1. a Ga dangling bond (backed by three N) with added Cl near the interface of SiO2 on the polar faces of GaN, 0.6 Å into the GaN from interface 1, the Ga face, (0001), of GaN against SiO2: hybrid DFT (HSE06) (remark: one site in one model; one charge is only metastable; a lower structure may be missing; the passivant also bonds to other atoms; this method missed its lab check) transition level above valence band of GaN (+2/+1) -0.02 eV
2. interstitial H near the interface of Si3N4 on the polar faces of GaN, 2.7 Å into the amorphous Si3N4 from interface 1, the Ga face, (0001), of GaN against Si3N4, bonded to 1 N at charge +2, bonded to 1 Si at charge -1: hybrid DFT (HSE06) (remark: one site in one model; one charge is only metastable; the defect moves or rebonds away from this site; the H stays a proton, with its electrons on the stack's own atoms; this method missed its lab check) transition level above valence band of GaN (+1/0) 3.27 eV, transition level below conduction band of GaN (+1/0) -0.06 eV, transition level above valence band of amorphous Si3N4 (+1/0) 2.82 eV, transition level below conduction band of amorphous Si3N4 (+1/0) 1.62 eV
3. near-interface O interstitial at Al2O3 on GaN(0001), 0.0 Å into the GaN from interface 2, the N face, (000-1), of GaN against Al2O3, bonded to 3 Ga at charge +2, bonded to 3 Al at charge -2: DFT (r2SCAN) (remark: one site in one model; a metastable level in HSE06; not converged with the cell's size; the same calculation in HSE06 missed its lab check) transition level above valence band of GaN (0/-1) 1.59 eV
4. a Ga vacancy near the interface of pseudomorphic Al0.25Ga0.75N on GaN(0001), 1.6 Å into the Al0.25Ga0.75N from interface 1, the Ga face, (0001), of GaN against Al0.25Ga0.75N, at a site bonded to 4 N: TASK (remark: one site in one model; one charge is only metastable; the defect moves or rebonds away from this site; the same calculation in HSE06 missed its lab check) transition level above valence band of GaN (+4/+3) -0.56 eV
5. vacant O site near the boundary between Al2SiO5 and GaN(0001), 1.1 Å into amorphous Al2SiO5 from interface 2 (N face, (000-1), of GaN): hybrid DFT (HSE06) (remark: one site in one model; a lower structure may be missing; this method missed its lab check) transition level above valence band of GaN (+2/0) 2.45 eV